{"formula": "cubic IrSn2", "sg": "Fm-3m, #225", "case": "at 300 K", "xc": "DFT (r2SCAN)", "remark": "metallic, and in good metals electrons carry most of the heat; the lattice part leaves out scattering by electrons, so may be too high", "κ_el at 300 K from the Wiedemann–Franz relation [W/(m·K)]": 49, "phonon thermal conductivity [W/(m·K)]": 6.7, "isotopically pure lattice thermal conductivity [W/(m·K)]": 6.8, "lattice thermal conductivity κ_L for 100 nm grains [W/(m·K)]": 5.0, "phononic thermal diffusivity [mm²/s]": 3.6, "volumetric specific heat at constant volume [MJ/(m³ K)]": 1.87, "heat-capacity-weighted anharmonic linewidth (% of frequency)": 1.4}
{"formula": "AlB2", "sg": "P6/mmm", "case": "at 300 K", "xc": "DFT (r2SCAN)", "remark": "metallic, and in good metals electrons carry most of the heat; the lattice part leaves out scattering by electrons, so may be too high", "κ_el at 300 K from the Wiedemann–Franz relation [W/(m·K)]": 180, "phonon thermal conductivity [W/(m·K)]": 33, "isotopically pure lattice thermal conductivity [W/(m·K)]": 36, "lattice thermal conductivity κ_L for 100 nm grains [W/(m·K)]": 24, "phononic thermal diffusivity [mm²/s]": 11, "volumetric specific heat at constant volume [MJ/(m³ K)]": 3.10, "heat-capacity-weighted anharmonic linewidth (% of frequency)": 1.4}
{"formula": "monoclinic ordered TiGe0.75Si0.25", "sg": "P2_1/m, #11", "case": "at 300 K", "xc": "DFT (r2SCAN)", "remark": "metallic, and in good metals electrons carry most of the heat; the lattice part leaves out scattering by electrons, so may be too high", "κ_el at 300 K from the Wiedemann–Franz relation [W/(m·K)]": 24, "phonon thermal conductivity [W/(m·K)]": 14, "isotopically pure lattice thermal conductivity [W/(m·K)]": 14, "lattice thermal conductivity κ_L for 100 nm grains [W/(m·K)]": 8.4, "phononic thermal diffusivity [mm²/s]": 5.8, "volumetric specific heat at constant volume [MJ/(m³ K)]": 2.38, "heat-capacity-weighted anharmonic linewidth (% of frequency)": 0.57}
{"formula": "D024 TiPd3", "case": "at 300 K", "xc": "DFT (r2SCAN)", "remark": "metallic, and in good metals electrons carry most of the heat; the lattice part leaves out scattering by electrons, so may be too high", "κ_el at 300 K from the Wiedemann–Franz relation [W/(m·K)]": 20, "lattice contribution to the thermal conductivity parallel to a [W/(m·K)]": 4.3, "κ_ph ∥ b [W/(m·K)]": 4.3, "lattice thermal conductivity κ_l in the c direction [W/(m·K)]": 3.7}
{"formula": "orthorhombic Sc5Ge4", "sg": "Pnma, #62", "case": "at 300 K", "xc": "DFT (r2SCAN)", "remark": "metallic, and in good metals electrons carry most of the heat; the lattice part leaves out scattering by electrons, so may be too high", "κ_e at 300 K (Wiedemann–Franz, PBEsol) [W/(m·K)]": 4.6, "phonon thermal conductivity [W/(m·K)]": 2.5, "isotopically pure lattice thermal conductivity [W/(m·K)]": 2.6, "lattice thermal conductivity κ_L for 100 nm grains [W/(m·K)]": 2.0, "phononic thermal diffusivity [mm²/s]": 1.3, "volumetric specific heat at constant volume [MJ/(m³ K)]": 1.96, "heat-capacity-weighted anharmonic linewidth (% of frequency)": 0.97}
{"formula": "V3B2", "sg": "P4/mbm", "case": "at 300 K", "xc": "DFT (r2SCAN)", "remark": "metallic, and in good metals electrons carry most of the heat; the lattice part leaves out scattering by electrons, so may be too high", "κ_el at 300 K from the Wiedemann–Franz relation [W/(m·K)]": 75, "lattice contribution to the thermal conductivity parallel to a [W/(m·K)]": 120, "κ_ph ∥ b [W/(m·K)]": 120, "lattice thermal conductivity κ_l in the c direction [W/(m·K)]": 130}
{"formula": "tetragonal TiTaC2", "sg": "P4/mmm, #123", "case": "at 300 K", "xc": "DFT (r2SCAN)", "remark": "metallic, and in good metals electrons carry most of the heat; the lattice part leaves out scattering by electrons, so may be too high", "κ_el at 300 K from the Wiedemann–Franz relation [W/(m·K)]": 49, "lattice contribution to the thermal conductivity parallel to a [W/(m·K)]": 40, "κ_ph ∥ b [W/(m·K)]": 40, "lattice thermal conductivity κ_l in the c direction [W/(m·K)]": 25}
{"formula": "C49 ZrSi2", "case": "at 300 K", "xc": "DFT (r2SCAN)", "remark": "metallic, and in good metals electrons carry most of the heat; the lattice part leaves out scattering by electrons, so may be too high", "κ_el at 300 K from the Wiedemann–Franz relation [W/(m·K)]": 43, "phonon thermal conductivity [W/(m·K)]": 23, "isotopically pure lattice thermal conductivity [W/(m·K)]": 25, "lattice thermal conductivity κ_L for 100 nm grains [W/(m·K)]": 14, "phononic thermal diffusivity [mm²/s]": 10, "volumetric specific heat at constant volume [MJ/(m³ K)]": 2.16, "heat-capacity-weighted anharmonic linewidth (% of frequency)": 0.55, "measured": "thermal conductivity = 0.15 W/(cm K) (orthorhombic)"}
{"formula": "FeB-type MnB", "case": "at 300 K", "xc": "DFT (r2SCAN)", "remark": "metallic, and in good metals electrons carry most of the heat; the lattice part leaves out scattering by electrons, so may be too high", "κ_e at 300 K (Wiedemann–Franz, PBEsol) [W/(m·K)]": 29, "phonon thermal conductivity [W/(m·K)]": 77, "isotopically pure lattice thermal conductivity [W/(m·K)]": 77, "lattice thermal conductivity κ_L for 100 nm grains [W/(m·K)]": 34, "phononic thermal diffusivity [mm²/s]": 22, "volumetric specific heat at constant volume [MJ/(m³ K)]": 3.47, "heat-capacity-weighted anharmonic linewidth (% of frequency)": 0.45, "measured": "thermal conductivity = 7.7 W/(m K)"}
{"formula": "Ti4GeSi3", "sg": "P21/m", "case": "at 300 K", "xc": "DFT (r2SCAN)", "remark": "metallic, and in good metals electrons carry most of the heat; the lattice part leaves out scattering by electrons, so may be too high", "κ_el at 300 K from the Wiedemann–Franz relation [W/(m·K)]": 29, "phonon thermal conductivity [W/(m·K)]": 18, "isotopically pure lattice thermal conductivity [W/(m·K)]": 19, "lattice thermal conductivity κ_L for 100 nm grains [W/(m·K)]": 9.7, "phononic thermal diffusivity [mm²/s]": 7.4, "volumetric specific heat at constant volume [MJ/(m³ K)]": 2.37, "heat-capacity-weighted anharmonic linewidth (% of frequency)": 0.45}
{"formula": "orthorhombic ordered TiGe0.5Si1.5", "sg": "Pmmn, #59", "case": "at 300 K", "xc": "DFT (r2SCAN)", "remark": "metallic, and in good metals electrons carry most of the heat; the lattice part leaves out scattering by electrons, so may be too high", "κ_el at 300 K from the Wiedemann–Franz relation [W/(m·K)]": 38, "phonon thermal conductivity [W/(m·K)]": 19, "isotopically pure lattice thermal conductivity [W/(m·K)]": 21, "lattice thermal conductivity κ_L for 100 nm grains [W/(m·K)]": 13, "phononic thermal diffusivity [mm²/s]": 7.8, "volumetric specific heat at constant volume [MJ/(m³ K)]": 2.46, "heat-capacity-weighted anharmonic linewidth (% of frequency)": 0.63}
{"formula": "tau-MnAl", "sg": "P4/mmm, #123", "case": "at 300 K", "xc": "DFT (r2SCAN)", "remark": "metallic, and in good metals electrons carry most of the heat; the lattice part leaves out scattering by electrons, so may be too high", "κ_e at 300 K (Wiedemann–Franz, PBEsol) [W/(m·K)]": 52, "lattice contribution to the thermal conductivity parallel to a [W/(m·K)]": 28, "κ_ph ∥ b [W/(m·K)]": 28, "lattice thermal conductivity κ_l in the c direction [W/(m·K)]": 26}
{"formula": "tetragonal Ni2B", "sg": "I4/mcm, #140", "case": "at 300 K", "xc": "DFT (r2SCAN)", "remark": "metallic, and in good metals electrons carry most of the heat; the lattice part leaves out scattering by electrons, so may be too high", "κ_el at 300 K from the Wiedemann–Franz relation [W/(m·K)]": 90, "phonon thermal conductivity [W/(m·K)]": 15, "isotopically pure lattice thermal conductivity [W/(m·K)]": 16, "lattice thermal conductivity κ_L for 100 nm grains [W/(m·K)]": 10, "phononic thermal diffusivity [mm²/s]": 3.6, "volumetric specific heat at constant volume [MJ/(m³ K)]": 4.00, "heat-capacity-weighted anharmonic linewidth (% of frequency)": 1.5, "measured": "thermal conductivity = 54.8 W/(m K)"}
{"formula": "TiS", "sg": "P63/mmc", "case": "at 300 K", "xc": "DFT (r2SCAN)", "remark": "metallic, and in good metals electrons carry most of the heat; the lattice part leaves out scattering by electrons, so may be too high", "κ_el at 300 K from the Wiedemann–Franz relation [W/(m·K)]": 14, "lattice contribution to the thermal conductivity along a within one grain of size 100 nm [W/(m·K)]": 12, "b-axis κ_ph within one 100 nm crystallite [W/(m·K)]": 12, "c-axis κ_ph within one 100 nm crystallite [W/(m·K)]": 21}
{"formula": "hexagonal Ta4AlC3", "sg": "P6_3/mmc, #194", "case": "at 300 K", "xc": "DFT (r2SCAN)", "remark": "metallic, and in good metals electrons carry most of the heat; the lattice part leaves out scattering by electrons, so may be too high", "κ_el at 300 K from the Wiedemann–Franz relation [W/(m·K)]": 15, "lattice contribution to the thermal conductivity parallel to a [W/(m·K)]": 50, "κ_ph ∥ b [W/(m·K)]": 50, "lattice thermal conductivity κ_l in the c direction [W/(m·K)]": 12, "measured": "thermal conductivity = 38.4 W/(m K) (β, ceramic)"}
{"formula": "trigonal MnCoGe", "sg": "P3m1, #156", "case": "at 300 K", "xc": "DFT (r2SCAN)", "remark": "metallic, and in good metals electrons carry most of the heat; the lattice part leaves out scattering by electrons, so may be too high", "κ_e at 300 K (Wiedemann–Franz, PBEsol) [W/(m·K)]": 15, "lattice contribution to the thermal conductivity parallel to a [W/(m·K)]": 4.3, "κ_ph ∥ b [W/(m·K)]": 4.3, "lattice thermal conductivity κ_l in the c direction [W/(m·K)]": 2.3}